Calculated properties

| formula | symmetry | method | longest O–neighbour distance in the first coordination sphere [angstrom] |
|---|---|---|---|
| Mg₃Zn₅O₈ | Imm2, No. 44 | DFT-PBE | 2.058 |